crystal, space group, theory, remark, energy of mixing from BaAlGeH and BaAlSiH in the P3m1 structure [meV/atom]
Ba3Al3Si2GeH3, R3, r2SCAN+D3(BJ), doubtful: it includes the strain energy of another functional's geometry, -0.131